First-principles data

Task: estimate the r2SCAN+rVV10 result for cubic Ca3AsCl3 (space group #221).
Answer: D_calc 2.68 g/cc, decomposition energy (negative if stable) -26 meV per atom and E_coh 4.31 eV/atom

Q: What does DFT-PBE give for tetragonal FrFeCoAs2 (space group #129)?
A: The D_calc is 7.06 g/cc and the DOS at EF is 0.47 per eV per atom.

Task: estimate the DFT-PBE result for orthorhombic CaSc3ZrSi5 (space group #40).
Answer: D_calc 3.55 g/cc, decomposition energy (negative if stable) 54 meV per atom, E_coh 5.07 eV/atom and DOS at EF 0.53 per eV per atom

Q: What does DFT-PBE give for hexagonal K3Cu2AuTe3 (space group #194)?
A: The D_calc is 4.91 g/cc, the decomposition energy (negative if stable) is 21 meV per atom, the E_coh is 2.82 eV/atom and the DOS at EF is 0.01 per eV per atom.

Task: estimate the DFT-PBE result for YNi2Al3 (space group P6/mmm) (no spin).
Answer: D_calc 4.97 g/cc, E_coh 4.64 eV/atom and DOS at EF 0.51 per eV per atom

Task: estimate the r2SCAN+rVV10 result for orthorhombic TlSbO3 (space group #57).
Answer: D_calc 7.40 g/cc, decomposition energy (negative if stable) 275 meV per atom and E_coh 3.89 eV/atom

Q: What does r2SCAN+rVV10 give for orthorhombic BaSbF (space group #62)?
A: The D_calc is 5.34 g/cc, the decomposition energy (negative if stable) is 70 meV per atom, the E_coh is 4.46 eV/atom and the DOS at EF is 0.10 per eV per atom.

Task: estimate the DFT-PBE result for orthorhombic TiHgB (space group #63).
Answer: D_calc 9.87 g/cc, decomposition energy (negative if stable) 107 meV per atom, E_coh 4.36 eV/atom and DOS at EF 0.40 per eV per atom

Task: estimate the DFT-r2SCAN result for Ag5Pb2O6 (space group C2).
Answer: D_calc 8.40 g/cc, decomposition energy (negative if stable) 81 meV per atom, E_coh 3.34 eV/atom and DOS at EF 0.10 per eV per atom

Task: estimate the r2SCAN+U result for tetragonal KFeF5 (space group #123).
Answer: D_calc 2.85 g/cc and decomposition energy (negative if stable) 8 meV per atom

Q: What does r2SCAN+rVV10 give for trigonal K2AuBi (space group #164)?
A: The D_calc is 5.13 g/cc, the decomposition energy (negative if stable) is 155 meV per atom, the E_coh is 2.38 eV/atom and the DOS at EF is 0.50 per eV per atom.

Task: estimate the DFT-r2SCAN result for tetragonal LiTbMg5 (space group #119).
Answer: D_calc 2.90 g/cc and DOS at EF 0.433 per eV per atom

Task: estimate the r2SCAN+U result for NaCrVO4 (space group Cmc21).
Answer: D_calc 4.54 g/cc

Task: estimate the DFT-r2SCAN result for cubic GdTl3 (space group #221).
Answer: D_calc 11.94 g/cc, decomposition energy (negative if stable) -24 meV per atom, E_coh 2.87 eV/atom and DOS at EF 0.52 per eV per atom

Task: estimate the DFT-PBE result for hexagonal TiMn2 (space group #194).
Answer: D_calc 6.92 g/cc, decomposition energy (negative if stable) -59 meV per atom, E_coh 4.62 eV/atom and DOS at EF 1.42 per eV per atom

Q: What does DFT-PBE give for triclinic Mg2Hf3Ta2O13 (space group #1) (no spin)?
A: The D_calc is 8.56 g/cc and the E_coh is 7.01 eV/atom.